DFT results

monoclinic hafnium oxide (P21/c), H_i–La_Hf pair, spin state with total moment 1 μB for defect charge -1 and 0 μB for defect charge -2, metastable form of the defect at charge -1 / r2SCAN + one-dimensional multiphonon theory with HSE06 coupling (remark: one charge is never the lowest (negative U); depends on where the coupling is taken; such values missed their lab check badly, and real capture can be far faster) / direct multiphonon capture cross-section at 300 K (electron capture at charge -1) 6.4e-18 cm²
4H-silicon carbide (P63mc), B_i defect, spin state with total moment 0 μB for defect charge +3 and 1 μB for defect charge +2, metastable form of the defect at charge +3 / DD-r2SCAN + one-dimensional multiphonon theory with HSE06 coupling (remark: other routes probably dominate; the repulsion is overstated; such values missed their lab check badly, and real capture can be far faster) / direct multiphonon capture cross-section at 300 K (hole capture at charge +2) 5.5e-23 cm²
β-silicon nitride (P63/m), Mg_Si defect, total spin moment of 2 μB in the 0 charge state and 1 μB in the -1 charge state / HSE06 + one-dimensional multiphonon theory (remark: from an extrapolated curve; near or past the s-wave limit, so it only shows fast capture; such values missed their lab check badly, and real capture can be far faster) / direct multiphonon capture cross-section at 300 K (hole capture at charge -1) 4.3e-12 cm² / direct multiphonon capture cross-section at 150 K (hole capture at charge -1) 8.7e-12 cm² / direct multiphonon capture cross-section at 450 K (hole capture at charge -1) 2.7e-12 cm² / direct multiphonon capture coefficient at 300 K (hole capture at charge -1) 4.9e-05 cm³/s / activation energy of the capture cross-section near 300 K (hole capture at charge -1) -0.03 eV
wurtzite GaN (P63mc), Sn on Ga's site next to a vacancy of N, net spin 1 μB at charge +1 and 0 μB at charge 0 / HSE06 + one-dimensional multiphonon theory (remark: such values missed their lab check badly, and real capture can be far faster) / direct multiphonon capture cross-section at 300 K (electron capture at charge +1) 3e-14 cm² / direct multiphonon capture cross-section at 150 K (electron capture at charge +1) 7.3e-14 cm² / direct multiphonon capture cross-section at 450 K (electron capture at charge +1) 1.7e-14 cm² / direct multiphonon capture coefficient at 300 K (electron capture at charge +1) 7.8e-07 cm³/s / activation energy of the capture cross-section near 300 K (electron capture at charge +1) -0.04 eV
diamond cubic silicon (Fd-3m), Re_i defect, total spin moment of 0 μB in the +1 charge state and 1 μB in the 0 charge state / HSE06 + one-dimensional multiphonon theory (remark: from an extrapolated curve; other routes probably dominate; such values missed their lab check badly, and real capture can be far faster) / direct multiphonon capture cross-section at 300 K (electron capture at charge +1) 3.4e-22 cm² / direct multiphonon capture cross-section at 150 K (electron capture at charge +1) 4.7e-23 cm² / direct multiphonon capture cross-section at 450 K (electron capture at charge +1) 2.3e-21 cm² / direct multiphonon capture coefficient at 300 K (electron capture at charge +1) 7e-15 cm³/s / activation energy of the capture cross-section near 300 K (electron capture at charge +1) 0.11 eV
β-gallium oxide (C2/m), C_O defect, at the O site with 3 Ga neighbors (average distance 1.87 Å), spin moment 1 μB in the +1 charge state and 0 μB in the 0 charge state / HISS + one-dimensional multiphonon theory with HSE06 coupling (remark: one charge is never the lowest (negative U); the host also self-traps holes; from an extrapolated curve; depends on where the coupling is taken; such values missed their lab check badly, and real capture can be far faster) / direct multiphonon capture cross-section at 300 K (hole capture at charge 0) 2e-18 cm²